First-principles data

Formula  Symmetry  Case  Theory  Remark  Result
ordered Hg0.25Zn0.75S0.25Te0.75  Amm2  -  r2SCAN+rVV10  -  harmonic mean of the directional hole effective masses 0.171 m₀
BSe  R3m  sheet, 4 layers  r2SCAN+D3(BJ)  -  harmonic mean of the directional hole effective masses 5.668 m₀
KPb2C2O6F  P63/mmc  -  r2SCAN+rVV10  -  harmonic mean of the directional hole effective masses 0.882 m₀
MgCd3Te2Se2  Cmm2  -  LDA (VWN)  -  harmonic mean of the directional hole effective masses 0.189 m₀
δ-Y4Zr3O12  -  -  DFT-PBEsol  -  harmonic mean of the directional hole effective masses 1.049 m₀
Zn3As2O8  P-1  -  hybrid DFT (HSE06)  -  harmonic mean of the directional hole effective masses 1.648 m₀; 50th-percentile optical transition energy 11.77 eV
tetragonal CaTiO3 perovskite  -  -  DFT-PBEsol  doubtful  harmonic mean of the directional hole effective masses 1.963 m₀
Ca5S4Se  C2/m  -  MS1  -  harmonic mean of the directional hole effective masses 0.589 m₀
B4PAsBiSb  Pm  -  mBEEF  -  harmonic mean of the directional hole effective masses 0.221 m₀
Hf2S3Se  Pm  sheet, 4 layers  r2SCAN+D3(BJ)  doubtful: two programs disagree under rVV10  harmonic mean of the directional hole effective masses 0.247 m₀
HfSnS4  Imma  -  DFT (r2SCAN)  -  harmonic mean of the directional hole effective masses 0.739 m₀; energy of mixing ΔE_mix (reference states: SnS2 and HfS2, both in space group Fd-3m) 56.45 meV atom⁻¹
Sr4BiSbO  Cmcm  -  MS-PBEl  -  harmonic mean of the directional hole effective masses 0.261 m₀
CsInBr3  R-3  -  DFT-PBEsol  -  harmonic mean of the directional hole effective masses 0.526 m₀
AcLaTl2TeSe3  Pm  -  DFT (r2SCAN)  -  harmonic mean of the directional hole effective masses 0.365 m₀; G_Hill 17.91 GPa; polycrystalline Young's modulus (Hill) 45.58 GPa; energy of mixing ΔE_mix (reference states: AcLaTl2Se4 and AcLaTl2Te4, both in space group P2/m) 3.135 meV atom⁻¹; Poisson's ratio (Voigt–Reuss–Hill average) 0.272; longitudinal wave velocity of the polycrystalline aggregate 2.911 km s⁻¹
MgY2Te4  C2/m  -  DFT (r2SCAN)  -  harmonic mean of the directional hole effective masses 0.400 m₀
ZnAlGaSiAs4  I-4  -  hybrid DFT (HSE06)  -  harmonic mean of the directional hole effective masses 0.234 m₀; G_Hill 46.46 GPa; polycrystalline Young's modulus (Hill) 115.4 GPa; energy of mixing ΔE_mix (reference states: ZnGa2SiAs4 and ZnAl2SiAs4, both in space group I-42m) 0.908 meV atom⁻¹; Poisson's ratio (Voigt–Reuss–Hill average) 0.242; longitudinal wave velocity of the polycrystalline aggregate 5.476 km s⁻¹
ZrS2  R-3m  isolated sheet, 2 layers thick  r2SCAN+D3(BJ)  -  harmonic mean of the directional hole effective masses 0.286 m₀
SiC3O8  C2  -  mBJ  doubtful  harmonic mean of the directional hole effective masses 5.601 m₀
Cs2MgI4  I4/mmm  -  DFT (LDA)  -  harmonic mean of the directional hole effective masses 0.911 m₀
Zn3STe2  Imm2  -  DFT-PBEsol  doubtful  harmonic mean of the directional hole effective masses 0.214 m₀
RbKZn2P2  P-3m1  -  SCAN+rVV10  -  harmonic mean of the directional hole effective masses 0.212 m₀
ordered W0.4Mo0.6S1.8Se0.2  Cm  isolated sheet, 2 layers thick  DFT (LDA)  -  harmonic mean of the directional hole effective masses 1.000 m₀
ordered KInAs0.75P0.25  P1  -  DFT-PBEsol  doubtful: it relaxed to a cell whose proportions differ from the given one's by over 8%  harmonic mean of the directional hole effective masses 0.782 m₀; highest Γ-point phonon frequency of the simulation cell 251.5 cm⁻¹; energy of mixing ΔE_mix (reference states: KInP and KInAs, both in space group C2/m) 1.190 meV atom⁻¹
K2PtI2Br2  Cmmm  -  TPSS  doubtful  harmonic mean of the directional hole effective masses 1.781 m₀
Ca2ScBiO6  P21/c  -  DFT (r2SCAN)  doubtful  harmonic mean of the directional hole effective masses 1.959 m₀
RbK2I3  P-3m1  -  DFT (r2SCAN)  -  harmonic mean of the directional hole effective masses 1.148 m₀
HfGeO4  P4/nbm  -  DFT (r2SCAN)  doubtful: two programs disagree under PBEsol  harmonic mean of the directional hole effective masses 2.047 m₀
Na2ThF6  P-31m  -  HSE12+SOC  doubtful  harmonic mean of the directional hole effective masses 6.359 m₀
LaYTaNbO8  C2  -  optB88-vdW  -  harmonic mean of the directional hole effective masses 1.808 m₀; energy of mixing ΔE_mix (reference states: La2TaNbO8 and Y2TaNbO8, both in space group C2) 12.35 meV atom⁻¹
ordered In0.5Al0.5As0.25Sb0.75  P1  -  r2SCAN+SOC  -  harmonic mean of the directional hole effective masses 0.102 m₀
MgGePAs  I212121  -  DFT (r2SCAN)  -  harmonic mean of the directional hole effective masses 0.258 m₀
Rb2Hg3Sn2S8  P-1  -  DFT-PBEsol  -  harmonic mean of the directional hole effective masses 1.209 m₀; G_Hill 7.36 GPa; polycrystalline Young's modulus (Hill) 19.34 GPa; highest Γ-point phonon frequency of the simulation cell 342.7 cm⁻¹; Poisson's ratio (Voigt–Reuss–Hill average) 0.314; longitudinal wave velocity of the polycrystalline aggregate 2.328 km s⁻¹